Computed values

rock-salt CaO in Fm-3m
functional: DFT-r2SCAN
heat of formation: -3.25 eV atom⁻¹
experiment: formation enthalpy -3.2911 eV/atom

Ge2Ga2Te5 in No. 164
functional: PET-OMAD-S (machine-learned potential)
remark: doubtful: it includes the strain energy of another functional's geometry
heat of formation: -0.14 eV atom⁻¹

SiGe in No. 194
functional: MS2
remark: doubtful: it includes the strain energy of another functional's geometry
heat of formation: 0.47 eV atom⁻¹

Ni2In-type dirubidium sulfide
functional: DFT-PBEsol
heat of formation: -0.97 eV atom⁻¹
experiment: Rb2S (Fm-3m): formation enthalpy -365 kJ/mol (298 K)

In7PAs5Sb in No. 160
functional: PET-OMAD-S (machine-learned potential)
heat of formation: -0.17 eV atom⁻¹

PbSnH4 in P4/nmm
functional: rVV10
heat of formation: 0.38 eV atom⁻¹

In5Sc3N8 in No. 35
functional: DFT-PBEsol
heat of formation: -0.65 eV atom⁻¹

InSbS2 in No. 187
functional: DFT-r2SCAN
remark: doubtful: it includes the strain energy of another functional's geometry
heat of formation: -0.05 eV atom⁻¹

CaMgV2P4 in No. 123
functional: WC
remark: doubtful: it includes the strain energy of another functional's geometry
heat of formation: -0.37 eV atom⁻¹

ScSi2NbO8 in No. 119
functional: LAK
heat of formation: -3.21 eV atom⁻¹

TaNb2C3 in C2/m, C2/m order with 50% unlike pairs
functional: SevenNet-0 (machine-learned potential)
heat of formation: -0.47 eV atom⁻¹

Co3NiTi2 in Amm2
functional: DFT-PBE
remark: doubtful: it includes the strain energy of another functional's geometry
heat of formation: -0.25 eV atom⁻¹